cubic Sc<sub>2</sub>AgIn (space group #225)
functional: hybrid DFT (HSE06)
remark: without LO-TO splitting
highest zone-center phonon: 199 cm-1